LAK + Boltzmann transport with a constant mean free path gives YHg (Pm-3m) (r2SCAN structure) (remark: not checked against measurements) a transverse orbital magnetoresistance Δρ/ρ (averaged over three axes, with field times mean free path at 100 T nm) of 1.1 %, a transverse orbital magnetoresistance Δρ/ρ (averaged over three axes, with field times mean free path at 1000 T nm) of 24 %, a longitudinal orbital magnetoresistance Δρ/ρ (averaged over three axes, with field times mean free path at 100 T nm) of 0.20 % and a longitudinal orbital magnetoresistance Δρ/ρ (averaged over three axes, with field times mean free path at 1000 T nm) of 4.3 %. r2SCAN + Boltzmann transport with a constant mean free path gives Heusler Pd2ZrAl (Fm-3m) (r2SCAN structure) (remark: not checked against measurements; the lattice has imaginary phonons at 295 K in one or more functionals) a transverse orbital magnetoresistance Δρ/ρ (averaged over three axes, with field times mean free path at 100 T nm) of 1.5 %, a transverse orbital magnetoresistance Δρ/ρ (averaged over three axes, with field times mean free path at 1000 T nm) of 43 %, a longitudinal orbital magnetoresistance Δρ/ρ (averaged over three axes, with field times mean free path at 100 T nm) of 0.97 % and a longitudinal orbital magnetoresistance Δρ/ρ (averaged over three axes, with field times mean free path at 1000 T nm) of 15 %. PBEsol + Boltzmann transport with a constant mean free path gives Ti2Rh (I4/mmm) (r2SCAN structure) (remark: not checked against measurements) a transverse orbital magnetoresistance Δρ/ρ (averaged over three axes, with field times mean free path at 100 T nm) of 0.45 %, a transverse orbital magnetoresistance Δρ/ρ (averaged over three axes, with field times mean free path at 1000 T nm) of 20 %, a longitudinal orbital magnetoresistance Δρ/ρ (averaged over three axes, with field times mean free path at 100 T nm) of 0.23 % and a longitudinal orbital magnetoresistance Δρ/ρ (averaged over three axes, with field times mean free path at 1000 T nm) of 11 %. HSE06 + Boltzmann transport with a constant mean free path predicts that La2Zn5Pb (Cmcm) (r2SCAN structure, axes a < c < b) (remark: not checked against measurements) has a transverse orbital magnetoresistance Δρ/ρ (averaged over three axes, with field times mean free path at 100 T nm) of 2.6 %, a transverse orbital magnetoresistance Δρ/ρ (averaged over three axes, with field times mean free path at 1000 T nm) of 70 %, a longitudinal orbital magnetoresistance Δρ/ρ (averaged over three axes, with field times mean free path at 100 T nm) of 1.5 % and a longitudinal orbital magnetoresistance Δρ/ρ (averaged over three axes, with field times mean free path at 1000 T nm) of 36 %. LAK + Boltzmann transport with a constant mean free path predicts that Y2Rh3Sn5 (Cmc21) (r2SCAN structure, axes a < c < b) (remark: not checked against measurements) has a transverse orbital magnetoresistance Δρ/ρ (averaged over three axes, with field times mean free path at 100 T nm) of 3.6 %, a transverse orbital magnetoresistance Δρ/ρ (averaged over three axes, with field times mean free path at 1000 T nm) of 79 %, a longitudinal orbital magnetoresistance Δρ/ρ (averaged over three axes, with field times mean free path at 100 T nm) of 1.4 % and a longitudinal orbital magnetoresistance Δρ/ρ (averaged over three axes, with field times mean free path at 1000 T nm) of 23 %. r2SCAN+SOC + Boltzmann transport with a constant mean free path predicts that RbTe2O6 (Fd-3m) (r²SCAN geometry) (remark: not checked against measurements; its Fermi surface is small, so slight doping could change this greatly) has a transverse orbital magnetoresistance Δρ/ρ (averaged over three axes, with field times mean free path at 100 T nm) of 8.3 %, a transverse orbital magnetoresistance Δρ/ρ (averaged over three axes, with field times mean free path at 1000 T nm) of 290 %, a longitudinal orbital magnetoresistance Δρ/ρ (averaged over three axes, with field times mean free path at 100 T nm) of 1.0 % and a longitudinal orbital magnetoresistance Δρ/ρ (averaged over three axes, with field times mean free path at 1000 T nm) of 11 %. HSE06 + Boltzmann transport with a constant mean free path predicts that TaNi3 (Pmmn) (r2SCAN-relaxed structure, a < c < b) (remark: not checked against measurements) has a transverse orbital magnetoresistance Δρ/ρ (averaged over three axes, with field times mean free path at 100 T nm) of 0.93 %, a transverse orbital magnetoresistance Δρ/ρ (averaged over three axes, with field times mean free path at 1000 T nm) of 30 %, a longitudinal orbital magnetoresistance Δρ/ρ (averaged over three axes, with field times mean free path at 100 T nm) of 0.45 % and a longitudinal orbital magnetoresistance Δρ/ρ (averaged over three axes, with field times mean free path at 1000 T nm) of 9.5 %. LAK + Boltzmann transport with a constant mean free path gives ZrPd2 (I4/mmm) (r²SCAN geometry) (remark: not checked against measurements; the lattice has imaginary phonons at 295 K in one or more functionals) a transverse orbital magnetoresistance Δρ/ρ (averaged over three axes, with field times mean free path at 100 T nm) of 1.1 %, a transverse orbital magnetoresistance Δρ/ρ (averaged over three axes, with field times mean free path at 1000 T nm) of 37 %, a longitudinal orbital magnetoresistance Δρ/ρ (averaged over three axes, with field times mean free path at 100 T nm) of 0.44 % and a longitudinal orbital magnetoresistance Δρ/ρ (averaged over three axes, with field times mean free path at 1000 T nm) of 18 %.